formula	case	theory	remark	result
In0.5Ga0.5P(001)-(2×2):H	band of the antisymmetric C-H stretch of CH3 bonded to Zn (2 modes per cell) at the reacting site after the step Zn(CH3)2(g) + H* → ZnCH3* + CH4(g) (at a surface P atom; with one H on each dimer), simulation cell of 1.3 nm²	rev-vdW-DF2	not checked against measurements; the product may have lower forms	infrared intensity (per cell, field normal to the surface) 1.4 km/mol
β-Si3N4(0001) surface terminated with 6.0 NH2 and 6.0 NH per nm²	band of the rock of NH2 bonded to Si (one mode per cell) at the reacting site after the step N-H* + SiMe3Cl → N-SiMe3* + HCl, simulation cell of 1.5 nm²	DFT (PBEsol)	not checked against measurements; the product may have lower forms	infrared intensity (per cell, field normal to the surface) 3.6 km/mol
Q³ α-cristobalite SiO2(101) surface (4.9 SiOH nm⁻²)	band of the torsion of OH bonded to Si (mixed with the bend of OH bonded to Hf; the lower in wavenumber of 2 such; one mode per cell) at the reacting site before the step O-Hf(C5H5)(OH)2* + H2O → O-Hf(OH)3* + CpH (earlier: HfCp(NMe2)3 binds at O-H and loses NMe2 as HNMe2, then H2O replaces the grafted group's NMe2 with OH, releasing HNMe2 (twice)), simulation cell of 1.6 nm²	DFT (PBEsol)	not checked against measurements; less sure, as it couples to atoms that were held	infrared intensity (per cell, field normal to the surface) 34 km/mol
aminated monoclinic HfO2(001), with 3.8 bridging NH2 and 3.8 bridging OH per nm²	band of the symmetric N-H stretch of NH2 bonded to two Hf (3 modes per cell) at the reacting site before the step N-H* + HfCl4 → N-HfCl3* + HCl, 1.1 nm² cell	DFT (PBEsol)	not checked against measurements; rough, from few k-points	infrared intensity (per cell, summed over both in-plane directions) 0.8 km/mol